r²SCAN gives a neutral I monovacancy (V_I) (site 2 of 2) in Rb4AuI2Cl [P2/m, monoclinic] (32-atom host supercell) a cell spin magnetic moment of 1 μ_B and a maximum spin magnetic moment on a single atom of 0.021 μ_B.
HLE17 gives a neutral F monovacancy (V_F) in SrCuF4 [I4/mcm, tetragonal] (24-atom host supercell) a cell spin magnetic moment of 3 μ_B and a maximum spin magnetic moment on a single atom of 0.642 μ_B.
PBEsol gives a neutral Ta monovacancy (V_Ta) (site 1 of 2) in LuScTa2O8 [P2, monoclinic] (24-atom host supercell) a cell spin magnetic moment of 1 μ_B and a maximum spin magnetic moment on a single atom of 0.202 μ_B.
r²SCAN predicts that a substitutional Ge impurity at the B site (Ge_B) in SrCu2B2O6 [I4/mcm, tetragonal] (1-in-8 replacement) (remark: not the ground state; doubtful: two programs disagree under PBEsol) has a cell spin magnetic moment of 9 μ_B.
r²SCAN+rVV10 predicts that a substitutional Ag impurity at the Cu site (Ag_Cu) in CoCuF6 [C2/m, monoclinic] (1-in-4 replacement) (remark: doubtful: the cells may be in different spin or electronic states, so their differences needn't come from the stated change) has a cell spin magnetic moment of 16 μ_B.
AM05 gives a substitutional N impurity at the O site (N_O) in strontium zincate [R-3m, rhombohedral] (1-in-14 replacement) a cell spin magnetic moment of 1 μ_B and a maximum spin magnetic moment on a single atom of 0.734 μ_B.
r²SCAN predicts that a substitutional Au impurity at the Pb site (Au_Pb) in K2PbSeTe [P-1, triclinic] (1-in-6 replacement) has a cell spin magnetic moment of 1 μ_B and a maximum spin magnetic moment on a single atom of 0.167 μ_B.
r²SCAN+D4 gives a neutral Ga-on-Te antisite in In2Ga2S3Te [P3m1] (32-atom cell) (remark: doubtful: the moment doesn't fit the electron count, so bands are partly filled on this k-mesh) a cell spin magnetic moment of 0.778 μ_B and a maximum spin magnetic moment on a single atom of 0.118 μ_B.
HSE06 predicts that a neutral As vacancy in Ga3AlP3As [Pmm2] (32-atom cell) (remark: doubtful: the k-mesh, or the interpolation on it, may be too coarse) has a cell spin magnetic moment of 0.500 μ_B and a maximum spin magnetic moment on a single atom of 0.068 μ_B.
HSE06 predicts that a neutral Al monovacancy (V_Al) (site 1 of 5) in ordered Ga0.125Al0.875N [Amm2, orthorhombic] (48-atom host supercell) (remark: doubtful) has a cell spin magnetic moment of 1 μ_B.
PBEsol+U gives a neutral native O interstitial (O_i) in Ba2SrV2O8 [R-3m, rhombohedral] (26-atom host supercell) a cell spin magnetic moment of 2 μ_B and a maximum spin magnetic moment on a single atom of 1.120 μ_B.
TASK predicts that a neutral F monovacancy (V_F) in FrPbF3 [R3c, rhombohedral] (30-atom host supercell) has a cell spin magnetic moment of 1.005 μ_B and a maximum spin magnetic moment on a single atom of 0.277 μ_B.
HSE06 gives a neutral Pd vacancy (12-fold site) in VPd5As [P4/mmm] (28-atom cell) (remark: doubtful) a cell spin magnetic moment of 8.655 μ_B.
HSE12s gives a substitutional Co impurity at the Cr site (Co_Cr) (12-fold site) in LaCrOSe2 [C2/m, monoclinic] (1-in-6 replacement) a cell spin magnetic moment of 15.5 μ_B and a maximum spin magnetic moment on a single atom of 3.156 μ_B.
r²SCAN+D3(BJ)-ATM predicts that a neutral O monovacancy (V_O) (site 2 of 4) in monoclinic KLuW (24-atom host supercell) has a cell spin magnetic moment of 2 μ_B and a maximum spin magnetic moment on a single atom of 0.642 μ_B.
HSE12s predicts that neutral Li in an interstitial position (Li_i) in RbAgPtF6 [P312, trigonal] (27-atom host supercell) (remark: doubtful) has a cell spin magnetic moment of 0.000 μ_B and a maximum spin magnetic moment on a single atom of 0.002 μ_B.